DFT results

GaAlN2 in P3m1 by r2SCAN meta-GGA → band gap's slope at 300 K (by vibrations at a fixed lattice) -0.37 meV/K, band gap's zero point shift (by vibrations at a fixed lattice) -267 meV, band gap's shift at 300 K (by vibrations at a fixed lattice) -328 meV
cinnabar-type mercuric oxide, at a temperature of 300 K by r²SCAN+rVV10 → lattice thermal conductivity (a) 1.6 W/(m K), lattice thermal conductivity (b) 1.6 W/(m K), lattice thermal conductivity (c) 2.5 W/(m K)
SrGeWO6 in P312, electrons by r²SCAN + spin-orbit coupling → Seebeck coefficient at 600 K (doping 1e+18 per cm³) -608 μV/K, Seebeck coefficient at 600 K (doping 1e+19 per cm³) -411 μV/K, Seebeck coefficient at 600 K (doping 1e+20 per cm³) -221 μV/K, Seebeck coefficient at 600 K (doping 1e+21 per cm³) -67 μV/K
RbGa3 in I-4m2, at 300 K by r2SCAN meta-GGA → frequency below which heat is carried in 100 nm grains (50%) 43 cm-1, frequency below which heat is carried in 100 nm grains (90%) 94 cm-1